Simulation summary

## monoclinic Cs2KRbSe6 (Cm, No. 8)
PBEsol results
average volume per atom: 33.4 Å³ per atom

## tetragonal Ba2Sr4Bi3O2 (I4/mmm, No. 139)
MACE-MPA-0 (machine-learned potential) results
average volume per atom: 33.6 Å³ per atom

## monoclinic SnSeTe (P2_1/m, No. 11)
r2SCAN+rVV10 results
average volume per atom: 29.5 Å³ per atom

## Li2CdSiSe4 (I-42m)
r2SCAN0 results
average volume per atom: 23.6 Å³ per atom

## SnTe3 (P4/nmm)
PBEsol results
average volume per atom: 31.1 Å³ per atom

## monoclinic ordered Sb2Se1.5Te1.5 (Cm, No. 8)
r2SCAN+D3(BJ) results
average volume per atom: 30.0 Å³ per atom

## cubic HfPdAgAl (F-43m, No. 216)
rev-vdW-DF2 results
average volume per atom: 17.0 Å³ per atom

## Na2MgSnSe4 (I-4)
PET-OMat-S (machine-learned potential) results
remark: doubtful: it relaxed to a cell whose proportions differ from the given one's by over 8%
average volume per atom: 30.8 Å³ per atom